Calculated properties

AuGaSSe (space group P-6m2), on the lattice of InGaSSe by PBE+D3(BJ) -> density of electronic states g(E) within roughly 0.2 eV on either side of the Fermi level 0.366 states/eV per atom
orthorhombic ordered Mo<sub>0.25</sub>W<sub>0.75</sub> (space group No. 40) by r²SCAN (remark: doubtful) -> density of electronic states g(E) within roughly 0.2 eV on either side of the Fermi level 0.374 states/eV per atom
trigonal niobium molybdenum nitride (NbMoN<sub>2</sub>) (space group No. 164), +3% biaxial strain in the (0001) plane, other dimensions held by GGA-PBEsol -> density of electronic states g(E) within roughly 0.2 eV on either side of the Fermi level 0.482 states/eV per atom, ΔE vs. the undeformed cell 43.48 meV per atom, avg. in-plane stress (+ = tension) 22.02 GPa
CoCuSi4 (space group R-3m) by GGA-PBE -> density of electronic states g(E) within roughly 0.2 eV on either side of the Fermi level 0.288 states/eV per atom